Simulation summary

Sb2Te2Se(0001)/Tm2O2S(0001) heterojunction / r2SCAN+rVV10 with HSE06 band edges (remark: 4f levels left out) / VBO (Sb2Te2Se relative to Tm2O2S) 1.02 eV / CBO (Sb2Te2Se relative to Tm2O2S) -2.90 eV
MnF2(110)/Si(110) heterojunction, lattice match 3 / r2SCAN+rVV10 with HSE06 band edges / VBO (MnF2 relative to Si) -2.48 eV / CBO (MnF2 relative to Si) 1.22 eV
PtSn(10-10) on a Cu(100) substrate, lattice match 3 / r2SCAN+rVV10 / work of separation per unit area 2.08 J/m2 / minimum distance across the interface d_min 2.39 Å / contact potential difference V_CPD -0.0801 eV
TmAu(110) on a ZnGeN2(010) substrate / r2SCAN+rVV10 (remark: this method failed a lab check: work of separation) / work of separation per unit area 2.44 J/m2
MgSb2O6(001)/BaS(100) heterojunction, lattice match 2 / r2SCAN+rVV10 with HSE06 band edges / VBO (MgSb2O6 relative to BaS) -0.511 eV / CBO (MgSb2O6 relative to BaS) -0.303 eV
orthorhombic Sc6SiS4 (space group #63) / DFT-r2SCAN / volume per atom 18.6 Å^3/atom
HfSe2(0001)/FeSi(100) heterojunction / r2SCAN+rVV10 with HSE06 band edges / VBO (HfSe2 relative to FeSi) 0.0853 eV / CBO (HfSe2 relative to FeSi) -0.371 eV
P42/mnm MgF2(100) on P-4m2 AlGaAs2(001) [zincblende (100)] / r2SCAN+rVV10 with HSE06 band edges / VBO (MgF2 relative to AlGaAs2) -6.93 eV / CBO (MgF2 relative to AlGaAs2) 0.953 eV
monolayer InSe on Pb(111) / r2SCAN+rVV10 with HSE06 band edges (remark: this method failed a lab check: a barrier's change between two contacts, against spectra) / Ec − EF at the interface 0.0761 eV / EF − Ev at the interface 2.34 eV
F-43m ZnTe(110) on C2/c LiTa3O8(110) / r2SCAN+rVV10 / work of separation per unit area 0.303 J/m2 / minimum distance across the interface d_min 2.01 Å / interfacial dipole shift 0.928 eV
I4/mmm MoSi2(001) on F-43m AlSb(110) / r2SCAN+rVV10 with HSE06 band edges (remark: this method failed a lab check: a barrier's change between two metals on one substrate) / Ec − EF at the interface 1.18 eV / EF − Ev at the interface 0.371 eV
hexagonal La(0001) on a PbF2(111) substrate / r2SCAN+rVV10 / minimum distance across the interface d_min 2.21 Å / interfacial dipole shift -0.464 eV
P-4m2 InGaP2(100) [zincblende (110)] on P-3m1 HfS2(0001) / r2SCAN+rVV10 with HSE06 band edges / VBO (InGaP2 relative to HfS2) 1.10 eV / CBO (InGaP2 relative to HfS2) 1.03 eV
Sr2TiO4(001) on a BaZnOS(010) substrate / r2SCAN+rVV10 / work of separation per unit area 0.425 J/m2 / minimum distance across the interface d_min 2.92 Å / interfacial dipole shift -0.568 eV
vertical CdCl2/ZrNBr heterostructure of monolayers / HSE06 with r2SCAN's spin-orbit shift / calculated band gap of ZrNBr 2.58 eV / calculated band gap of CdCl2 5.39 eV
In(001) on a Nb3Pt(100) substrate / r2SCAN+rVV10 / work of separation per unit area 2.76 J/m2 / minimum distance across the interface d_min 2.71 Å / contact potential difference V_CPD 0.0657 eV